Computed values

According to r2SCAN ΔSCF, the Ag(Ga) defect in CuAu-type In0.5Ga0.5As (In and Ga in alternate (001) planes (the real alloy is mostly random), charge -2, atom: In with 4 As at 2.58 to 2.64 Å, 4.2 Å from the defect) (remark: such values missed their lab check, which had only other elements; one k-point can split like atoms by about 0.3 eV) has an EB(In 3d) − EB(In 3d, perfect crystal) of -0.51 eV, an In 3d BE shift due to initial-state effects, relative to the perfect lattice of -0.50 eV and a core-hole screening component of the indium 3d XPS chemical shift vs. the defect-free crystal of -0.01 eV.

At the DFT-LDA level, cation-codoped polar orthorhombic ZrO2 containing Ge (3.12% of cation sites) and Sn (3.12% of cation sites) (stress-free, one quasi-random Zr30GeSnO64 cell, uniform polarization reversal with oxygen crossing the cation planes, through Pbcm) (remark: the same calculation in r2SCAN+rVV10 missed its lab check; real films switch at far lower fields) shows an intrinsic coercive field for forward switching, from the steepest slope of the energy path of 14.7 MV/cm and an intrinsic coercive field from the maximum slope of the switching path, backward of 14.8 MV/cm.

According to ωB97X-D3(BJ), the gas-phase abstraction Pt(MeCp)(CH3)3 + Br → Pt(MeCp)(CH2)(CH3)2 + HBr has a net atomic charge of Pt in the first product by Hirshfeld partitioning of 0.49 e, a Br-H distance (new bond, second product) of 1.42 angstrom, a Mayer bond order of the new Br-H bond in the second product of 0.99 and a partial atomic charge of bromine in the second product (Hirshfeld method) of -0.10 e.

According to DFT (PBEsol), antipolar orthorhombic (Pbca) HfO2 doped with 6.25 cat.% Sr, charge-compensated by oxygen vacancies on 3.12% of the O sites (clamped to the polar phase's (001) plane at +2% biaxial strain, in its own lowest orientation, one quasi-random Hf30Sr2O62 cell) (remark: not checked against measurements) has a shortest pseudocubic lattice parameter of 4.962 angstrom, an intermediate pseudocubic lattice constant of 5.123 angstrom and a long-axis lattice parameter of the pseudocubic cell of 5.359 angstrom.

At the LAK ΔSCF on r2SCAN geometries level, a Ga atom (neighbours O at 1.80, 1.83 and 2.02 Å; H at 1.55 Å; nearest metal In at 2.99 Å; 1.55 Å from the defect) at an O vacancy holding two H (charge 0; as two H on metals; the missing O was bonded to 2 Ga; nearest metals Ga at 1.7 Å, Ga at 1.9 Å, Ga at 2.6 Å, In at 3.4 Å and In at 3.5 Å) in a-InGaO (In:Ga = 1:2) (remark: not checked against measurements; a learned potential made the glass; includes a lasting rearrangement of the glass) shows a Ga 2p core-level binding energy shift relative to the Ga average in the defect-free film of -0.08 eV.

According to r2SCAN on HSE06 geometries, La(Hf)-Ti(Hf) in ordered Hf0.5Zr0.5O2 (Pc, monoclinic) (polar orthorhombic phase, Hf and Zr in alternate (001) planes, charge 0, spin 1/2, about C1 symmetry, nucleus: La with 8 O at 2.21 to 3.00 Å, part of the defect, 4.7 Å from the atom with the most spin) (remark: a lower, rearranged state exists) has a Voronoi atomic spin population ρ of 0.007 electrons.

At the r2SCAN ΔSCF on r2SCAN+rVV10 geometries level, an N atom (in C6H18HfN3; bonded to 2 C and Hf; one of 3 alike) of the adsorbed product of the step C-H* + Hf(NMe2)4 → C-Hf(NMe2)3* + HNMe2 on diamond(111) slab whose top C atoms each bear a single H (coverage 1.14 per nm²) (remark: not checked against measurements; the product may have lower forms) shows a N 1s binding energy shift relative to N bonded to 2 C and one Hf in gas-phase TDMAH of -0.45 eV, an initial-state contribution to ΔCEBE(N 1s) w.r.t. N bonded to 2 C and Hf in an isolated Hf(NMe2)4 molecule of 0.69 eV and a N 1s final-state shift referenced to N bonded to 2 C and Hf in gaseous TDMAHf of -1.14 eV.

According to DFT-LDA, monolayer TiOI2 (NbOI2 type) (relaxed from a polar start) (remark: not checked against measurements; rough, as the gap is nearly or fully closed) has a thickness measured from the bottom atomic plane to the top atomic plane of 3.97 angstrom and a dimerization, long minus short halogen-bridged metal–metal distance of 0.000 angstrom.

At the r2SCAN meta-GGA level, an As vacancy with added H near the interface of Al2O3 on cation-terminated In0.5Ga0.5As(001) (4.9 Å into the In0.5Ga0.5As from interface 1, the upper cation-terminated (001) face of In0.5Ga0.5As against Al2O3) (remark: one site in one model; the same calculation in HSE06 missed its lab check) shows a +2/0 CTL relative to the In0.5Ga0.5As VBM of 0.02 eV.

According to RPBE//r2SCAN+rVV10, the reaction 1/2 F2(g) → F(surface) on initially bare Pd(111), after adsorbing 11.4 F per nm² (0.79 nm² cell) (remark: r2SCAN+rVV10 missed its lab check; a rebuilt layer, which a real surface needn't reach; its electronic state is in doubt; r2SCAN+rVV10's magnetism here may be an artefact) has a mean reaction energy between zero coverage and this coverage of -1.67 eV and an incremental reaction energy, averaged from 7.6 per nm² up to this coverage of -1.50 eV.

According to r2SCAN meta-GGA, 4H-SiC (P63mc) with Cd on 2.78% of the C sites (1.3×10²¹ cm⁻³) (periodic array of neutral dopants, site beside 4 Si (hexagonal), at the undoped r2SCAN lattice, site symmetry 3m, no spin-orbit coupling) (remark: not checked against measurements; another form is close in energy, and other methods may prefer it) has a computed mean energy of the third-lowest impurity band in the gap (above the valence band edge) of 2.38 eV, a computed bottom of the third-lowest impurity band in the gap (above the valence band edge) of 2.00 eV, a computed top of the third-lowest impurity band in the gap (above the valence band edge) of 2.63 eV, a filling of the third-lowest impurity band in the gap of 20 %, a share on Cd of the third-lowest impurity band in the gap of 27 % and a share on Cd's neighbors of the third-lowest impurity band in the gap of 28 %.

According to HISS, interstitial H near the interface of SiO2 on the polar faces of Al0.25Ga0.75N (2.6 Å into the Al0.25Ga0.75N from interface 2, the N face, (000-1), of Al0.25Ga0.75N against SiO2, bonded to 1 N at charge +1, bonded to 3 Al at charge -1, Fermi level at the VBM of Al0.25Ga0.75N, against H2 molecules) (remark: one site in one model; the H stays a proton, with its electrons on the stack's own atoms; not checked against measurements) has an E_form(q = 0) of 2.33 eV.

At the DD-PBE0 on HSE06 geometries level, C(N)-P(Si) in Si2N2O (Cmc2_1, orthorhombic) (charge +1, spin 1/2, about C1 symmetry, nucleus: Si with 1 O at 1.69 Å and 3 N at 1.71 Å, 4.29 Å from the atom with the most spin) (remark: the isotropic part lacks core polarization) shows a ²⁹Si isotropic hf coupling (Axx + Ayy + Azz)/3 of -3.96 MHz and a ²⁹Si dipolar hyperfine coupling T (A∥ = a_iso + 2T) of -0.75 MHz.

According to transition-state theory on r2SCAN+rVV10, the reaction Si-C + H2 → Si-H + H-C of one molecule with one Si-C bond in hydrogenated amorphous SiCN with 21 atomic percent hydrogen (simulated as Si46N32C26H28) (at one 1.9 Å bond picked for a low product, with the attacked Si bonded to 2 N and 2 C, and the leaving C to 3 Si at angles of 110° and 117° to the bond) (remark: not checked against measurements; the glass is a bond-switching model; other bonds change too; this glass's gap and easiest reactions may be those of defects; may be several orders of magnitude too high; no tunnelling or back reaction) has a log10 of the first-order rate constant in s⁻¹ at 25 °C for a molecule adjacent to the bond of -14.5 and a log10(r/s⁻¹) for the per-bond rate r at 25 °C and an equilibrium gas pressure of 1 bar of -36.0.

At the r2SCAN meta-GGA level, substitutional Sn on W sites at the (112)[1-10] symmetric tilt grain boundary of C11b-WSi2 (substituting on the most open W site, one solute atom per 0.82 nm²) (remark: not checked against measurements) shows a segregation energy E_seg (zero: solute substituting in bulk WSi2, negative: bound) of -2.56 eV.

At the r2SCAN+rVV10//rev-vdW-DF2 level, dissociation of adsorbed Al(CH3)2Cl into Al(CH3)2* and Cl* on the Al/Ni-terminated (110) surface of NiAl at a Cp precoverage of 3.7 nm⁻² (1.64 nm² cell) (remark: the same calculation in rev-vdW-DF2 missed its lab check on clean surfaces' barriers; only an estimate, as no saddle converged; it binds differently on the clean surface; the clean surface's cell may differ in width) shows a ΔETS relative to the clean surface (gas-phase reference for both) of 1.79 eV.

According to rev-vdW-DF2, the reaction SiH3CH3* → CH3* + SiH3* on Co/Si-terminated CoSi(100) precovered with 1.3 iPr-amd per nm² (1.56 nm² cell, iPr-amd: N,N'-diisopropylacetamidinate) (remark: not checked against measurements; it may split as it lands) has a ΔE_rxn (species adsorbed separately) of -0.19 eV.

According to HSE06 hybrid DFT, As(Si)-C(O) in quartz (SiO2) (P3_221, trigonal) (net spin 2 μB at charge +3 and 1 μB at charge +2, in a metastable form at charge +2) (remark: it has rearranged away from the named sites; one charge is never the lowest (negative U); the same atoms are lower as another defect; the spin is unsure; the pair isn't bound at some charges; an unsure charge correction; such values missed their lab check) has a FWHM at 0 K of the luminescence from electron capture by a centre of charge +3 of 0.64 eV.

According to r2SCAN meta-GGA, an In atom (bonded to 5 O at 2.04 to 2.25 Å) in a-InGaO (In:Ga = 1:1) (defect-free, quenched sample 8) (remark: such values missed their lab check, which had only other elements; a learned potential made the glass) has a C_Q (e²qQ/h) of ¹¹⁵In of 374 MHz and an asymmetry parameter of the nuclear quadrupole interaction of 0.41.

At the optB86b-vdW on r2SCAN geometries level, Cu migration by the vacancy mechanism in RhAl (Pm-3m) (on Al's site, paired with a vacancy of Al) (remark: not checked against measurements; activation energies built on it missed their lab check) shows a barrier to long-range 3D migration of 2.23 eV and a highest saddle-point energy for solute jumps, relative to the most stable solute–vacancy pair of 2.23 eV.

At the HSE06 hybrid DFT level, vanadium in an interstitial position in diamond-cubic Ge (at the measured lattice, charge +1, spin 2, about Td symmetry, nucleus: Ge with 4 Ge at 2.43 to 2.51 Å and 1 V at 2.57 Å, 2.57 Å from the atom with the most spin, mean of 4 alike) (remark: a mean over unlike nuclei or directions) shows a Voronoi atomic spin population ρ of 0.054 electrons, a s-projected spin magnetization within the atom's PAW sphere of -0.005 electrons and an atomic d spin population ρd (PAW sphere) of 0.013 electrons.

According to r2SCAN meta-GGA, polar orthorhombic (Pca21) Hf0.5Zr0.5O2 with Tb on 6.25% of the cation sites and compensating vacancies on 1.56% of the O sites (stress-free, one quasi-random Hf15Zr15Tb2O63 cell, uniform polarization reversal through the tetragonal structure) (remark: the same calculation in r2SCAN+rVV10 missed its lab check; real films switch at far lower fields) has an intrinsic coercive field for forward switching, from the steepest slope of the energy path of 11.5 MV/cm and an intrinsic coercive field from the maximum slope of the switching path, backward of 8.0 MV/cm.

At the ωB97X-D3(BJ) level, the gas-phase ligand exchange RhH2F4 + AlH3 → RhH3F3 + AlH2F (remark: a species has a lower, rearranged form; a species is a high-lying quartet, not what would really form) shows a Rh–F interatomic distance for the bond that reacts in the first reactant of 1.81 angstrom, a BO_Mayer(Rh–F) of the reacting bond in reactant 1 of 0.91 and a Rh Hirshfeld charge (first reactant) of 0.77 e.

At the PBEsol at r2SCAN's lattice level, Al(In)-N(O) in c-In2O3 (charge 0, C1 symmetry, local vibrational mode: the 2nd highest of 3, in a phonon gap) (remark: its lab check passed, but had no case like this) shows a harmonic frequency of 269 1/cm.

At the DFT (PBEsol) level, the band of the O-H stretch of weakly hydrogen-bonded OH bonded to two Hf (one mode per cell) at the reacting site before the step O-H* + (O)2HfCl2* → (O)3HfCl* + HCl (earlier: HfCl4 binds at O-H and loses Cl as HCl, then the grafted group loses Cl as HCl to another O-H; one surface proton had also moved) on hydroxylated m-HfO2(001) with 7.6 bridging OH/nm² (1.1 nm² cell) shows a bond length averaged over the stretching bonds of 0.976 angstrom.

According to r2SCAN on HSE06 geometries, Cl on O's site next to Ta on Zr's site in monoclinic ZrO2 (P21/c) (charge 0, spin 1, on the O site with 3 Zr at a mean 2.09 Å, about C1 symmetry, nucleus: Ta with 6 O at 2.10 to 2.22 Å and 1 Cl at 2.36 Å, part of the defect and with the most spin) has a Voronoi atomic spin population ρ of 1.131 electrons.

At the PBEsol ΔSCF on r2SCAN+rVV10 geometries level, a surface Co atom (bonded to 9 Co, and to Cl of the adsorbate; level with the adsorbate-free surface's top heavy atom; one of 3 alike) beside the adsorbed product of the step SiCl4 → SiCl3* + Cl* on Co(0001) (clean surface) (coverage 1.19 per nm²) (remark: its lab check passed, but had no case like this; its calibration, in a metal, may not carry over; the product may have lower forms; about the mean of a spin-split line) shows a Co 2p3/2 binding energy (referenced to the Fermi level, calibrated to one measured line) of 778.12 eV.

At the RPBE on r2SCAN geometries level, interstitial Fe (Fe(i)) diffusion in V2N (P-31m, trigonal) (remark: not checked against measurements) shows an Em in the (001) plane of 1.67 eV, a barrier to long-range 3D migration of 2.02 eV and a transition-state solution energy of Fe, highest saddle, vs. elemental bulk Fe of 5.02 eV.

At the HISS level, near-interfacial Si-site C in the SiO2/4H-SiC(1-100) system (1.3 Å into the 4H-SiC from interface 2, at a site bonded to 3 C + 1 O) (remark: one site in one model; includes a wider rearrangement of the stack; its rebonding leaves an atom further out short of a bond; the same calculation in HSE06 missed its lab check) shows an effective correlation energy U (negative for negative-U behavior), charge state +1 of 0.93 eV.

According to RPBE ΔSCF on r2SCAN+rVV10 geometries, a C atom (bonded to 3 H and O; one of 4 alike) of intact adsorbed Ti(OMe)4 on Ir(111) slab with a p(2×2) array of O adatoms in threefold fcc positions (¼ monolayer) (coverage 0.98 per nm²) (remark: its lab check passed, but had no case like this; a bond of the surface opens) has a C 1s binding energy (referenced to the Fermi level, calibrated to one measured line) of 285.30 eV.

At the harmonic transition-state theory on rev-vdW-DF2 level, CHNC(a) → CH(a) + CN(a) on the platinum (111) surface (remark: this method missed its lab check on barriers) shows a log10 of the rate constant of the forward reaction in s⁻¹ at 200 °C of 3.8, a log10 of the rate constant of the forward reaction in s⁻¹ at 300 °C of 5.5, a log10 of the rate constant of the forward reaction in s⁻¹ at 400 °C of 6.7 and a log10 kb (s⁻¹ per site, unit coverages) at 300 °C of 0.9.

At the r2SCAN on r2SCAN+rVV10 geometries level, the reaction Hf-O + H2 → Hf-H + H-O of one molecule with one Hf-O bond in a-HfAl2O5 (at one 2.11 Å bond picked as typical, with the attacked Hf bonded to 8 O, and the leaving O to 2 Al and 1 Hf at angles of 106° and 113° to the bond) (remark: not checked against measurements; a learned potential made the glass; other bonds change too; the search is unsure in glasses with a metal) shows a pre-reaction complex (PRC) formation energy from the free gas molecule and the empty glass host of 1.53 eV.